Task: estimate the ωB97M-V//ωB97X-D3(BJ) result for the gas-phase ion-pair formation e⁻ + In(OAc)2 → In(OAc)⁺ + OAc⁻ + e⁻ (remark: not checked against measurements).
Answer: thermochemical threshold at 0 K 7.75 eV

Q: What does r²SCAN give for an O atom (bonded to 2 In and 1 Ga; 2.92 Å from the defect) at an O vacancy (charge 0; the missing O was bonded to 2 In and 2 Ga; nearest metals In at 2.0 Å, In at 2.0 Å, Ga at 2.1 Å, Ga at 2.5 Å and Ga at 3.1 Å) in amorphous oxide of In and Ga in the atomic ratio 1:5 (remark: such values missed their lab check; a learned potential made the glass)?
A: The NQCC C_Q for ¹⁷O is 5.14 MHz and the electric-field-gradient (EFG) asymmetry η is 0.80.

Task: estimate the rev-vdW-DF2//r²SCAN+rVV10 result for H2O2 adsorbed on bare rutile TiO2(110) (coverage 0.87 per nm², intact) (remark: depends on the slab's thickness).
Answer: adsorption energy, negative when adsorption is favourable -1.07 eV

Q: What does a collision-limit estimate on PBE0-D3(BJ) give for the gas-phase reaction BBr3(PH3) → BBr3 + PH3 (remark: not checked against measurements)?
A: The maximum possible log10 k∞ at 200 °C, k∞ in s⁻¹ is 11.4 and the maximum possible log10 k∞ at 300 °C, k∞ in s⁻¹ is 12.4.

Q: What does B2GP-PLYP-D3(BJ)//ωB97X-D3(BJ) give for the gas-phase ion-pair formation e⁻ + C6H5F → Ph⁺ + F⁻ + e⁻ (parent molecule: fluorobenzene) (remark: not checked against measurements)?
A: The thermochemical threshold at 0 K is 10.21 eV.

Q: What does harmonic transition-state theory on RPBE//rev-vdW-DF2 give for the reaction MoO(OH)Cl* → Mo(OH)Cl* + O* on Mo/N-terminated β-Mo2N(001)?
A: The log10(k_1/s⁻¹), forward step, T = 200 °C is 0.5, the log10(k_1/s⁻¹), forward step, T = 300 °C is 2.6, the log10(k_1/s⁻¹), forward step, T = 400 °C is 4.1 and the lg(k_rev/s⁻¹) at 300 °C, site-normalised, unit coverages is 9.3.

Task: estimate the r²SCAN result for an O atom (of a hydroxyl; neighbours Zn at 2.07 Å (which has 4 O), In at 2.22 Å (6 O), In at 2.29 Å (6 O); H at 0.975 Å; 0.97 Å from the defect) at interstitial H (charge -1; as a hydroxyl; nearest metals Zn at 2.3 Å, Zn at 2.5 Å, In at 2.6 Å, In at 2.6 Å and Ga at 3.0 Å) in amorphous InGaZnO4 generated with a cooling rate of 3 K/ps (remark: not checked against measurements; a learned potential made the glass; it may ionize in a larger cell; metals trap two of the electrons, and in HSE06 such forms are almost never as stable as charge +1; without the cell's charged background, about 0.2 eV higher per unit of positive charge; with the core hole its sign may differ).
Answer: initial-state ΔBE(O 1s) vs. the O mean in the defect-free film 1.36 eV and initial-state O 1s core-level binding energy shift relative to the same atom in the defect-free structure 1.61 eV

Q: What does r²SCAN + Boltzmann transport with a constant mean free path give for Hf3Cu4Si4 [No. 71] (r²SCAN geometry, a < b < c setting) (remark: not checked against measurements)?
A: The transverse Lorentz-force magnetoresistance Δρ/ρ (mean over three axes, B × MFP = 100 T nm) is 1.6 %, the transverse Lorentz-force magnetoresistance Δρ/ρ (mean over three axes, B × MFP = 1000 T nm) is 46 %, the longitudinal orbital magnetoresistance Δρ/ρ at Bℓ = 100 T nm, averaged over three axes is 0.91 % and the longitudinal orbital magnetoresistance Δρ/ρ at Bℓ = 1000 T nm, averaged over three axes is 20 %.

Q: What does r²SCAN on HSE06 geometries give for N_O-As_Si in α-quartz silica [No. 154] (charge -1, spin 1/2, about C1 symmetry, nucleus: Si with 4 O at 1.60 to 1.63 Å, 3.08 Å from the atom with the most spin) (remark: this charge is never the stable one; the isotropic part lacks core polarization)?
A: The ²⁹Si Fermi contact term is 11.6 MHz and the ²⁹Si anisotropic HFCC A_aniso (A∥ = A_iso + 2A_aniso) is -0.86 MHz.

Q: What does RPBE + transition-state theory with r²SCAN vibrations give for HfSi [Pnma] (0.2 at.% excess Si) (remark: the same calculation in r2SCAN missed its lab check on diffusion in compounds; a lower path may exist)?
A: The diffusion activation energy Q in the a direction at 300 °C for net transport of entire formula units (not tracer diffusion) is 4.12 eV, the common logarithm of the a-axis net-transport diffusivity (not the tracer value) of whole formula units in cm²/s at 100 °C is -58.4, the common logarithm of the a-axis net-transport diffusivity (not the tracer value) of whole formula units in cm²/s at 300 °C is -39.2 and the common logarithm of the a-axis net-transport diffusivity (not the tracer value) of whole formula units in cm²/s at 400 °C is -33.8.

Q: What does HSE06-D3//r²SCAN+rVV10 give for OH on clean GaN(10-10) (non-dissociative adsorption, θ = 1.01 nm⁻²) (remark: not checked against measurements)?
A: The adsorption energy, negative when adsorption is favourable is -2.77 eV.

Q: What does RPBE-D3//r²SCAN+rVV10 give for Pt(MeCp)Me3 adsorbed on bare α-Al2O3(0001) (coverage 0.73 per nm², intact) (remark: not checked against measurements)?
A: The adsorption energy, negative when adsorption is favourable is -1.20 eV.

Task: estimate the HSE06 ΔSCF on r²SCAN geometries result for N on O's site next to a vacancy of O in Si2N2O [Cmc21] (charge +1, atom: N with 2 Si at 1.61 Å, part of the defect) (remark: such values missed their lab check).
Answer: N 1s core-level shift (CLS) referenced to the ideal bulk crystal -2.18 eV

Task: estimate the r²SCAN+rVV10//rev-vdW-DF2 result for the reaction of adsorbed Ti(C2H5)Cl3 with adsorbed H to give adsorbed TiCl3 and adsorbed C2H6 on Al-terminated γ-TiAl(110) (remark: this method puts whole depositions too far uphill; the energy of spin polarization is rev-vdW-DF2's; the slab's lower magnetic state isn't used).
Answer: Δ_rE for separately adsorbed species 0.34 eV

Q: What does harmonic transition-state theory on RPBE//rev-vdW-DF2 give for BH3* → BH2* + H* on Rh(111) precovered with 7.0 Cl/nm² (surface cell area 1.01 nm²)?
A: The lg(k_rev/s⁻¹) at 300 °C, site-normalised, unit coverages is 10.4.

Q: What does DD-r²SCAN give for V_O-V_Mg in MgO (magnesium oxide) [No. 225] (minimum-energy configuration at every charge state) (remark: the supercell may bias an open shell's anisotropy; not checked against measurements)?
A: The lowest (most negative or least positive) strain derivative of the formation energy among defect orientations, (001) biaxial tension, charge state -1, Fermi level at the valence band maximum is -86 meV/%, the largest (most positive) strain derivative of the formation energy among defect orientations, (001) biaxial tension, charge state -1, Fermi level at the valence band maximum is -34 meV/%, the lowest slope of formation energy vs. tensile strain among defect orientations, uniaxial stress along [110], charge -1, Fermi level at the valence band maximum is -40 meV/% and the maximum strain derivative of the defect formation energy over orientations, uniaxial tension along [110], charge state -1, Fermi level at the VBM is -16 meV/%.

Task: estimate the optB86b-vdW result for few-layer MoS2 (4 layers) with AbA CaC AcA CaC stacking order (anion positions in capital letters, lowest atomic plane first) (remark: not checked against measurements).
Answer: atom-averaged electrostatic potential of layer 2 minus that of layer 1 (counting from the bottom) 64.5 mV, atom-averaged electrostatic potential of layer 3 minus that of layer 2 (counting from the bottom) -0.1 mV and atom-averaged electrostatic potential of layer 4 minus that of layer 3 (counting from the bottom) -7.7 mV

Task: estimate the B2GP-PLYP-D3(BJ)//ωB97X-D3(BJ) result for the loss of OH from WO(OH) to give WO in the gas phase (remark: not checked against measurements; a ground state's spin is unsure).
Answer: bond dissociation energy D_0 4.82 eV

Q: What does r²SCAN+rVV10 give for an orthorhombic (Pca2_1) Hf0.5Zr0.5O2(001) ferroelectric capacitor with N-terminated MoN(0001) electrodes at zero bias (ferroelectric: ordered alloy, 8 cation layers, single domain, electrodes: NiAs-type MoN strained to the ferroelectric, interfaces: abrupt, polarization reference: cubic fluorite) (remark: this method missed its lab check; the electrode is strained by up to 8.1%; an electrode reconstructed; includes any change in the interface's bonding)?
A: The n-type SBH difference between polarization states (away from minus toward the electrode) is -0.35 eV, the ferroelectric modulation of the electron barrier height after scaling to a thick film (polarisation away from minus towards the electrode) is -0.32 eV and the effective screening length is -0.026 Å.

Q: What does ωB97M(2)//PBE0-D3(BJ) give for the gas-phase reaction Ti(NMe2)3(OAc) → Ti(NMe2)3 + OAc (remark: not checked against measurements)?
A: The bond dissociation enthalpy (BDE) at 298 K is 498.3 kJ/mol.

Q: What does r²SCAN + Boltzmann transport with a constant mean free path give for ZrAu4 [No. 62] (after r2SCAN structural relaxation, unit cell with b < a < c) (remark: this method missed its lab check)?
A: The Hall carrier concentration n_H at 295 K (from the magnitude of the mean R_H) is 3.25 ×10²² cm⁻³ and the Hall mobility μ_H at 295 K per nanometer of mean free path is 0.918 cm²/(V s).

Q: What does LAK + Boltzmann transport with a constant relaxation time give for Pt3Ge2 [No. 63] (r2SCAN-optimized geometry with lattice parameters a < c < b) (remark: the same calculation in r2SCAN missed its lab check on Hall coefficients for a constant mean free path; a component's sign depends on the scattering that is assumed)?
A: The initial slope dρ_H/dB of the ordinary Hall resistivity for B ∥ a at 295 K (negative if electron-like) is -0.904 ×10⁻¹⁰ m³/C, the initial slope dρ_H/dB of the ordinary Hall resistivity for B ∥ b at 295 K (negative if electron-like) is -1.75 ×10⁻¹⁰ m³/C, the low-field ordinary R_H (295 K, H ∥ c) is -0.228 ×10⁻¹⁰ m³/C and the ordinary ⟨R_H⟩ (295 K, B → 0, orientation average) is -0.960 ×10⁻¹⁰ m³/C.

Q: What does PBE0-D3(BJ) give for gaseous InI?
A: The magnitude of the dipole moment is 3.52 D, the energy of the highest occupied molecular orbital is -6.82 eV, the calculated ΔE_HOMO-LUMO is 4.83 eV, the zero-point vibrational correction is 1.0 kJ/mol, the standard molar entropy at 298 K is 268 J/(mol K) and the ω of the strongest IR band (harmonic) is 173 cm^-1.

Task: estimate the PBE0-D3(BJ)//ωB97X-D3(BJ) result for the gas-phase dissociative ionization e⁻ + SF4Cl → SF3Cl⁺ (as loosely held pieces) + F + 2 e⁻ (remark: not checked against measurements).
Answer: thermochemical threshold at 0 K 12.40 eV

Q: What does ωB97M-V//ωB97X-D3(BJ) give for the SiCl2 + O⁺ dissociation channel of isolated SiOCl2⁺ (remark: not checked against measurements)?
A: The dissociation energy D_0 is 8.53 eV.

Task: estimate the B2GP-PLYP-D3(BJ)//ωB97X-D3(BJ) result for the gas-phase ion-pair formation e⁻ + AlCl(SMe) → AlCl⁺ + SMe⁻ + e⁻ (remark: not checked against measurements).
Answer: thermochemical threshold at 0 K 9.21 eV

Task: estimate the r²SCAN+rVV10 result for the reaction Ge-O + HF → Ge-F + H-O of one molecule with one Ge-O bond in GeO2 in the amorphous state (at one 1.76 Å bond picked as typical, with the attacked Ge bonded to O at 1.74, O at 1.76, O at 1.76 and O at 1.77 Å, and the leaving O to 2 Ge at an angle of 126° to the bond, before the molecule comes) (remark: a learned potential made the glass).
Answer: atoms-in-molecules (AIM) charge on the Ge undergoing attack 2.49 e and leaving O Bader charge -1.25 e

Task: estimate the HSE result for w-GaN with Mg at 12.5% of the metal sites and charge-balancing vacancies at 4.17% of the N sites (zero stress, single Ga42Mg6N46 SQS, monodomain state) (remark: not checked against measurements).
Answer: piezoelectric stress constant e33 1.00 C/m², piezoelectric stress constant e31 -0.46 C/m², piezoelectric stress constant e15 -0.32 C/m² and effective e31 of a clamped film -0.75 C/m²

Task: estimate the ωB97M-V//ωB97X-D3(BJ) result for gaseous ZnH(OSiMe3) (name: hydrido(trimethylsiloxo)zinc).
Answer: cation relaxation energy (E_relaxed − E_neutral geometry) -0.80 eV

Task: estimate the ωB97X-D3(BJ) result for gaseous RuCp(allyl) (name: (allyl)(cyclopentadienyl)ruthenium).
Answer: zero-point energy 4.242 eV

Task: estimate the HSE result for a Si vacancy near the SiO2/Si(110) interface (1.0 Å into Si from interface 1, site bonded to 1 O and 3 Si) (remark: one site in one model).
Answer: total spin magnetic moment (q = 0) 0.00 μB and smallest O-Si spacing across the vacancy for defect charge 0 1.68 Å

Task: estimate the r²SCAN-D4/SMD//B3LYP-D4 result for the aqueous cleavage of the Si-H bond of SiH(SiH3)2-H (a cluster model of silicon) by HF with HCl (3 further explicit waters, etchant at 1 mol/L, its parts already together, direct path with no adduct) (remark: this method missed its lab check).
Answer: relative Gibbs energy of the pre-reactive complex (25 °C, separated reactants as zero) 30.7 kJ/mol, free energy barrier measured from the isolated reactants at 25 °C for forming Si–F and breaking Si–H with 3 H transfers 86.2 kJ/mol and ΔG_PC relative to isolated reactants (T = 25 °C) -35.5 kJ/mol